formula	symmetry	system	theory	remark	result
TiW₄	C2/m, monoclinic	[010] axis strained uniaxially by -0.75%	PET-OMat-S (machine-learned potential)	-	strain energy per atom 0.699 meV atom⁻¹; longitudinal stress in uniaxial tension (+) or compression (−) -1.818 GPa
HfSn2S4Se2	-	sheet, +1.2% biaxial strain in its plane	DFT (PBE)	-	strain energy per atom 2.683 meV atom⁻¹; average in-plane stress (tensile positive) 0.904 N/m
TaNb₃AsP₃	Pmm2, orthorhombic	[100] axis strained uniaxially by -0.75%	DFT (PBEsol)	-	strain energy per atom 0.789 meV atom⁻¹; longitudinal stress in uniaxial tension (+) or compression (−) -1.909 GPa
Cu₂As₂O₇	C2, monoclinic	under biaxial strain of +2% in the (100) plane	SevenNet-l3i5 (machine-learned potential)	not the ground state	strain energy per atom 3.564 meV atom⁻¹; average in-plane stress (tensile positive) 2.124 GPa
Li₂ZnSnS₄	I-42m, tetragonal	[100] axis strained uniaxially by -0.75%	DFT-LDA	-	strain energy per atom 0.102 meV atom⁻¹; longitudinal stress in uniaxial tension (+) or compression (−) -0.217 GPa
CoNiGeSi	Pmn2₁, orthorhombic	under biaxial strain of -3.6% in the (001) plane	PET-OMat-S (machine-learned potential)	-	strain energy per atom 27.11 meV atom⁻¹; average in-plane stress (tensile positive) -9.782 GPa
matlockite (PbFCl)	P4/nmm, tetragonal	under biaxial strain of -3% in the (001) plane	SevenNet-l3i5 (machine-learned potential)	-	strain energy per atom 7.083 meV atom⁻¹; average in-plane stress (tensile positive) -1.814 GPa
HInO₂	Pmn2₁, orthorhombic	under biaxial strain of -2.4% in the (001) plane	DFT (PBE)	-	strain energy per atom 8.710 meV atom⁻¹; average in-plane stress (tensile positive) -5.476 GPa
TiSnS₄	Imma, orthorhombic	under biaxial strain of +1.5% in the (100) plane	DFT (PBE)	-	strain energy per atom 2.395 meV atom⁻¹; average in-plane stress (tensile positive) 1.242 GPa
Hf2ZrTiO8	P2	+1.6% uniaxial strain along [001], other dimensions held	SevenNet-l3i5 (machine-learned potential)	-	strain energy per atom 2.283 meV atom⁻¹; longitudinal stress in uniaxial tension (+) or compression (−) 3.328 GPa
B11 TiAg	-	under biaxial strain of -0.75% in the (001) plane	PET-OMAD-S (machine-learned potential)	-	strain energy per atom 0.866 meV atom⁻¹; average in-plane stress (tensile positive) -1.110 GPa
Ga₂AlP₃	I-4m2, tetragonal	under biaxial strain of -2.4% in the (001) plane	PET-MAD-S 1.6 (machine-learned potential)	-	strain energy per atom 9.719 meV atom⁻¹; average in-plane stress (tensile positive) -3.293 GPa
CdZnS₂	P-4m2, tetragonal	under biaxial strain of -4.5% in the (001) plane	PET-MAD-S 1.6 (machine-learned potential)	-	strain energy per atom 19.67 meV atom⁻¹; average in-plane stress (tensile positive) -3.340 GPa
Co4GeSi3	R3	+3% biaxial strain in the (0001) plane, other dimensions held	DFT (PBEsol)	-	strain energy per atom 29.07 meV atom⁻¹; average in-plane stress (tensile positive) 13.36 GPa
AlGa3O6	Cm	+2% uniaxial strain along [001], other dimensions held	GFN1-xTB (tight binding)	-	strain energy per atom 3.054 meV atom⁻¹; longitudinal stress in uniaxial tension (+) or compression (−) 4.354 GPa
Ru₂Rh₃Co₃	P3m1, trigonal	under biaxial strain of +3% in the (0001) plane	PET-OMat-S (machine-learned potential)	-	strain energy per atom 29.97 meV atom⁻¹; average in-plane stress (tensile positive) 11.61 GPa